First-principles data

Ca₂SnO₄ (dicalcium stannate) (Pbam, No. 55), As dopant on a Sn site (As_Sn), 1 in 4 by HSE06 => theoretical widest gap near the Fermi level 3.144 eV, theoretical gap between filled and empty levels 0.000 eV; vs observed: undoped Ca2SnO4 (Pbam): band gap 5.05 eV
TaTi₃Ge₂Si₆ (C222, No. 21), neutral vacant Si site (Vac_Si) (14-fold site), 24-atom cell, from the pure elements by r2SCAN => formation energy 2.23 eV
AsS₂ (C2, No. 5), two-dimensional crystal, 3 layers by HISS => electron affinity 3.28 eV
Zn₃Hg₅Te₈ (P1, No. 1), neutral Zn on the Te site (Zn_Te) (site 4 of 8), 32-atom cell, from the pure elements by PBEsol => formation energy 2.19 eV
Nb₄TaHfN₆ (P6̄m2, No. 187), Bi dopant on a Nb site (Bi_Nb) (site 1 of 2), 6.25% Bi by PBEsol => density of states within about 0.4 eV of the Fermi level 0.269 states/eV per atom
InHf₄Te₈ (R3̄m, No. 166), neutral In self-interstitial (Inᵢ), 26-atom cell, from the pure elements by MS1 (remark: doubtful: it includes the strain energy of another functional's geometry) => formation energy 0.52 eV
Hf2Si (I4/mcm), Ru substituting for Hf, 1 in 16 by PBEsol => substitution energy 0.84 eV
SnGe₇ (R3, No. 146), neutral vacant Ge site (Vac_Ge) (site 3 of 3), 32-atom cell by TASK => density of states within about 0.4 eV of the Fermi level 0.203 states/eV per atom
VZn₂AcN₄ (I4̄2m, No. 121) by SevenNet-0 (machine-learned potential) => shear modulus (Hill average) 38.26 GPa, Young's modulus (Hill average) 103.8 GPa, elastic constant C11 199.8 GPa, elastic constant C12 106.8 GPa, elastic constant C13 97.54 GPa, elastic constant C33 126.0 GPa
RuW₂Ta₃(110) surface (P4/mmm, No. 123), 6.8 Å film by HSEsol => work function 4.86 eV
CrAl, (110) film, about 11 Å thick, with Ga for the outermost Al by r2SCAN (remark: doubtful) => work function 4.38 eV
C14 Laves phase Ag₂K(101̄0) surface, 14.9 Å film by LDA => density of states within about 0.2 eV of the Fermi level 0.294 states/eV per atom
Al₂Hf₈C₃N₃ (P3̄m1, No. 164), neutral vacant Hf site (Vac_Hf) (next to 3 C), 48-atom cell by PBEsol => density of states within about 0.4 eV of the Fermi level 0.294 states/eV per atom
Cu₂Co₃ (R3̄m, No. 166) by PBEsol => volume 10.8 Å³/atom
Co₉YLa₂ (C2/m, No. 12) by PBEsol => density of states within about 0.4 eV of the Fermi level 1.399 states/eV per atom, spin polarisation near the Fermi level -54.35 %, largest spin moment on one atom 1.419 μB
AuPtCa₂ (Amm2, No. 38) by PBEsol => density of states within about 0.4 eV of the Fermi level 0.379 states/eV per atom
GaInO₂(101̄0) surface (R3̄m, No. 166), 5.2 Å film by PBEsol => surface energy 1.24 J/m2
SnBa₃Cl₂ (Immm, No. 71) by PET-OMat-S (machine-learned potential) => bulk modulus 18 GPa
Al₂NiRu₂Nb(010) surface (Amm2, No. 38), 6.3 Å film by LDA => density of states within about 0.2 eV of the Fermi level 0.735 states/eV per atom
K2MgCl2I2 (I4/mmm), neutral H interstitial, 35-atom cell by LDA => net spin moment of the cell 1 μB
Zr4NbZn5 (P4/mmm), (110) surface, 4.8 Å film by HSE06 => theoretical band gap 0.00 eV
SnZr₂ (I4/mmm, No. 139) by GAM (remark: doubtful: the average over energy may be far from the value at the Fermi level itself, and can even change the other way) => density of states within about 0.4 eV of the Fermi level 0.852 states/eV per atom
Sr2FeAuO6 (R-3), (11-20) surface, 8.4 Å film by HSE06 (remark: not the ground state) => net magnetic moment 0.30 μB/atom
NiMnSrAs₂(100) surface (I4̄m2, No. 119), 4.0 Å film by r2SCAN => net magnetic moment 0.60 μB/atom